Simulation summary

1. Al4 Ir2 Ni1 Ru1 (space group P4mm, no. 99), neutral Ru_Ir center (14-fold site), 32-atom supercell, elemental reference states: TM (remark: doubtful: it includes the strain energy of another functional's geometry) formation enthalpy 0.16 eV
2. Zr2TaSe5Te (space group P1), neutral Ta vacancy, 36-atom cell, from the pure elements: rev-vdW-DF2 (remark: doubtful: it includes the strain energy of another functional's geometry) formation enthalpy 2.81 eV
3. As3 Ga5 N1 P1 (space group Cm, no. 8), neutral H_i center, 30-atom supercell, elemental reference states: hybrid DFT (HSE06) (remark: doubtful: it includes the strain energy of another functional's geometry) formation enthalpy -0.10 eV
4. Pt2 Se10 Sn2 Ti1, neutral V_Se center (next to 1 Sn and 2 Ti) in a sheet, 30-atom supercell, elemental reference states: optB88-vdW (remark: doubtful: it includes the strain energy of another functional's geometry) formation enthalpy 1.36 eV
5. Ni8 Pd1 Pt6 (space group C2/m, no. 12), neutral V_Ni center (site 1 of 3), 30-atom supercell, elemental reference states: DFT-PBEsol formation enthalpy 1.43 eV
6. Al8 Cu1 Pt1 Rh2 (space group C222, no. 21), neutral Cu_Pt center, 48-atom supercell, elemental reference states: TM (remark: doubtful: it includes the strain energy of another functional's geometry) formation enthalpy 1.39 eV
7. Au1 Ba1 Ga1 (space group P213, no. 198), neutral V_Ba center, 24-atom supercell, elemental reference states: hybrid DFT (HSE06) (remark: doubtful: it includes the strain energy of another functional's geometry) formation enthalpy 2.57 eV
8. Ga1 Zn2 (space group I4/mmm, no. 139), neutral V_Zn center, Ga-rich limit, 27-atom supercell: SevenNet-0 (machine-learned potential) formation enthalpy 0.15 eV
9. Ag3 Au1 Ba8 (space group R-3m, no. 166), neutral V_Ba center (next to 3 Ag), 24-atom supercell, elemental reference states: r2SCAN+SOC (remark: doubtful: it includes the strain energy of another functional's geometry) formation enthalpy 1.37 eV
10. Ca2 Pt3 Si4 Ti1 (space group P-4m2, no. 115), neutral V_Si center (site 1 of 3), 40-atom supercell, elemental reference states: SevenNet-0 (machine-learned potential) formation enthalpy 0.93 eV
11. Ga2Al2AsSb3 (space group P1), neutral Al vacancy (next to 2 As and 2 Sb), 32-atom cell, from the pure elements: PET-OMat-S+D3(BJ) (machine-learned potential) formation enthalpy 2.36 eV
12. Ge5 Si3 (space group Amm2, no. 38), neutral V_Ge center (site 1 of 4), Ge-rich limit, 48-atom supercell: DFT-PBEsol formation enthalpy 3.07 eV
13. In3 Ti5 (space group P63/mcm, no. 193), neutral V_Ti center (8-fold site), In-rich limit, 32-atom supercell: DFT (r2SCAN) formation enthalpy 1.49 eV
14. Co1 Sn2 Y6 (space group P31m, no. 157), neutral V_Sn center, 27-atom supercell, elemental reference states: hybrid DFT (HSE06) (remark: doubtful: it includes the strain energy of another functional's geometry) formation enthalpy 3.02 eV
15. NbW4S10 (space group Cm), neutral S vacancy (site 3 of 10), 30-atom cell, from the pure elements: r2SCAN+D3(BJ)+SOC (remark: doubtful: it includes the strain energy of another functional's geometry) formation enthalpy 3.46 eV
16. Ga1 Ti1 (space group P-1, no. 2), neutral H_i center, Ti-rich limit, 32-atom supercell: BEEF-vdW (remark: doubtful: it includes the strain energy of another functional's geometry) formation enthalpy -0.30 eV
17. Ca4 Mg1 (space group I4/m, no. 87), neutral V_Mg center, Ca-rich limit, 25-atom supercell: DFT-PBEsol formation enthalpy 0.61 eV
18. Se1 Te5 Zr3 (space group P3m1, no. 156), neutral H_i center, 36-atom supercell, elemental reference states: rVV10 formation enthalpy 0.72 eV
19. La2 Ni1 Ru3 (space group R-3m, no. 166), neutral V_Ni center, 24-atom supercell, elemental reference states: r2SCAN+rVV10 formation enthalpy 1.51 eV
20. K2AgCoH6 (space group P-3m1), neutral K vacancy, 30-atom cell, from the pure elements: AM05 (remark: doubtful: it includes the strain energy of another functional's geometry) formation enthalpy 2.55 eV
21. Ga1 Pt12 Y3 (space group P4/mmm, no. 123), neutral H_i center, 32-atom supercell, elemental reference states: DFT-PBEsol formation enthalpy -0.13 eV
22. Br2 Co1 H4 O2 (space group C2/m, no. 12), neutral O_i center, 27-atom supercell, elemental reference states: hybrid DFT (HSE06) (remark: doubtful: it includes the strain energy of another functional's geometry) formation enthalpy 1.00 eV
23. Hf1 Mg1 N8 Sc6 (space group C2/m, no. 12), neutral V_N center (next to 2 Hf and 4 Sc), 48-atom supercell, elemental reference states: DFT-PBEsol formation enthalpy 3.63 eV
24. Hg1 Se2 Te1 (space group C2/m, no. 12), neutral V_Te center, 36-atom supercell, elemental reference states: PET-OMat-S+D3(BJ) (machine-learned potential) formation enthalpy 0.84 eV